Simulation summary

DFT (LDA) predicts that RbKAuBi [Ama2] has an average volume per atom of 33.9 Å³/atom.
DFT-PBEsol gives InAl2N3 [P3m1] (+1% axial strain in the [0001] direction) an average volume per atom of 12.1 Å³/atom.
r²SCAN+D4 gives Rb2Ag2ThS4 [C2/m] (remark: doubtful: it includes the strain energy of another functional's geometry) a ΔHf of -1.42 eV per atom.
DFT-HSE06 gives ordered Sn0.5Ge0.5S0.5Te0.5 [Cm] a ΔHf of -0.18 eV per atom.
optB88-vdW predicts that Pt2B [Pnnm] (remark: doubtful: it includes the strain energy of another functional's geometry) has a ΔHf of -0.22 eV per atom.
DFT-r2SCAN gives ScCoFeGe2 [I-4m2] (biaxially strained by -0.75% in the (001) plane) a unit cell dimension a of 3.857 angstrom, a lattice parameter c of 9.771 angstrom, a ρ of 6.968 g cm⁻³, an average distance from each atom to its closest neighbor of 2.419 angstrom, a minimum first-shell distance around Co of 2.276 angstrom and a maximum first-shell bond length around cobalt of 2.276 angstrom.
DFT-r2SCAN predicts that Ag3InGa2O6 [C2/m] has a S-wave velocity of the polycrystalline material of 2.443 km s⁻¹ and an elastic-constant Debye temperature TD of 349.6 K.
HISS gives Cs2P2SO5 [Imm2] a theoretical electronic band gap of 6.28 eV.
DFT-r2SCAN predicts that NiAu3 [P4/mmm] has a ΔHf of 0.06 eV per atom.
DFT-HSE06 gives Li5AuCu4 [Cmmm] an electronic density of states near the Fermi level (within about 0.2 eV) of 0.258 states/eV per atom.
optB88-vdW predicts that Ba2ZrPdO6 [Fm-3m] has an average volume per atom of 14.1 Å³/atom.
PET-OMAD-S (machine-learned potential) gives BiSO [I4/mmm] a G_Hill of 23.61 GPa, a Young's modulus E in the Hill approximation of 64.02 GPa, an elastic constant C11 of 133.1 GPa, an elastic constant C12 of 80.74 GPa, an elastic constant C13 of 39.20 GPa and an elastic constant C33 of 102.7 GPa.
DFT-r2SCAN predicts that NaRhSe2 [R-3m] (remark: doubtful) has an average high-frequency dielectric constant of 11.70 and a direction-averaged n(0) of 3.420.
DFT (LDA) gives Pb3SnS2Se2 [Cmmm] an average volume per atom of 25.7 Å³/atom.
DFT-r2SCAN predicts that IrAg2CuAl4 [P3m1] has a min. optical phonon freq. at Γ (imag. as negative) of 42.33 cm^-1.
DFT-HSE06 gives ZrAu2 [I4/mmm] a min. optical phonon freq. at Γ (imag. as negative) of 102.6 cm^-1.